{"compound": "CsLiTl2Se2", "space_group": "Pmc21", "method": "r2SCAN+rVV10", "mean net atomic charge of Cs from Bader analysis [e]": 0.75, "mean net atomic charge of Li from Bader analysis [e]": 0.87, "mean net atomic charge of Tl from Bader analysis [e]": 0.41, "mean net atomic charge of Se from Bader analysis [e]": -1.22}
{"compound": "CH5PO3N2", "space_group": "P-1, no. 2", "method": "r2SCAN+rVV10", "mean net atomic charge of C from Bader analysis [e]": 0.80, "mean net atomic charge of H from Bader analysis [e]": 0.54, "mean net atomic charge of P from Bader analysis [e]": 3.70, "mean net atomic charge of O from Bader analysis [e]": -1.51, "mean net atomic charge of N from Bader analysis [e]": -1.34}
{"compound": "TlAg2RhF8", "space_group": "P2/m, no. 10", "method": "r2SCAN", "mean net atomic charge of Tl from Bader analysis [e]": 1.84, "mean net atomic charge of Ag from Bader analysis [e]": 0.86, "mean net atomic charge of Rh from Bader analysis [e]": 1.68, "mean net atomic charge of F from Bader analysis [e]": -0.66}
{"compound": "CaZnHf2N4", "space_group": "Cmcm, no. 63", "method": "r2SCAN", "mean net atomic charge of Ca from Bader analysis [e]": 1.51, "mean net atomic charge of Zn from Bader analysis [e]": 0.94, "mean net atomic charge of Hf from Bader analysis [e]": 2.39, "mean net atomic charge of N from Bader analysis [e]": -1.81}
{"compound": "La3Zn2Ga", "space_group": "P4/mmm, no. 123", "method": "r2SCAN", "mean net atomic charge of La from Bader analysis [e]": 1.14, "mean net atomic charge of Zn from Bader analysis [e]": -1.08, "mean net atomic charge of Ga from Bader analysis [e]": -1.27}
{"compound": "Ca2Ir4ZnGa3", "space_group": "P-4m2, no. 115", "method": "r2SCAN", "mean net atomic charge of Ca from Bader analysis [e]": 1.46, "mean net atomic charge of Ir from Bader analysis [e]": -1.18, "mean net atomic charge of Zn from Bader analysis [e]": 0.35, "mean net atomic charge of Ga from Bader analysis [e]": 0.48}
{"compound": "ZrTaAl2", "space_group": "Pnma", "method": "r2SCAN", "mean net atomic charge of Zr from Bader analysis [e]": 1.21, "mean net atomic charge of Ta from Bader analysis [e]": -0.26, "mean net atomic charge of Al from Bader analysis [e]": -0.48}
{"compound": "Fe11Si5", "space_group": "Pm-3m, no. 221", "method": "r2SCAN", "mean net atomic charge of Fe from Bader analysis [e]": -0.09, "mean net atomic charge of Si from Bader analysis [e]": 0.19}
{"compound": "NiCo(TeO3)2", "space_group": "C2, no. 5", "method": "r2SCAN+U", "mean net atomic charge of Ni from Bader analysis [e]": 1.36, "mean net atomic charge of Co from Bader analysis [e]": 1.40, "mean net atomic charge of Te from Bader analysis [e]": 2.34, "mean net atomic charge of O from Bader analysis [e]": -1.24}
{"compound": "TaNi2Te2S", "space_group": "P21/m", "method": "r2SCAN+rVV10", "mean net atomic charge of Ni from Bader analysis [e]": 0.00, "mean net atomic charge of Ta from Bader analysis [e]": 1.49, "mean net atomic charge of Te from Bader analysis [e]": -0.35, "mean net atomic charge of S from Bader analysis [e]": -0.77}
{"compound": "Lu4Os7Ge6", "space_group": "Im-3m, no. 229", "method": "r2SCAN", "mean net atomic charge of Lu from Bader analysis [e]": 1.69, "mean net atomic charge of Os from Bader analysis [e]": -0.77, "mean net atomic charge of Ge from Bader analysis [e]": -0.23}
{"compound": "Sr2Pd6AuSb", "space_group": "C2/m, no. 12", "method": "r2SCAN", "mean net atomic charge of Sr from Bader analysis [e]": 1.46, "mean net atomic charge of Pd from Bader analysis [e]": -0.44, "mean net atomic charge of Au from Bader analysis [e]": -0.58, "mean net atomic charge of Sb from Bader analysis [e]": 0.31}